Simulation summary

MgScS$_2$(10-10) in R-3m, 10.4 Å thick layer by HSE => calculated electronic band gap 0.00 eV
V$_4$Fe$_4$Ir$_5$ in I4/m by r²SCAN => calculated electronic band gap 0.00 eV
PdTeSe(010) in P2$_1$/m, 7.8 Å thick layer by r²SCAN => calculated electronic band gap 0.00 eV
YPd$_2$ZnGa$_2$(11-20) in P-3m1, 8.5 Å thick layer by HISS => calculated electronic band gap 0.00 eV
LiAgMoO$_4$ in I-4 by HSEsol => calculated electronic band gap 4.33 eV
Ga$_2$SeS in P-3m1, atomically thin sheet, 3-layer-thick film by rev-vdW-DF2 => calculated electronic band gap 1.46 eV
SrCaNi$_4$F$_{12}$ in C2/m by DD-RSH-CAM => calculated electronic band gap 11.09 eV
Cd$_3$ZnS$_3$Se(010) in Cm, 8.1 Å thick layer by HISS => calculated electronic band gap 3.29 eV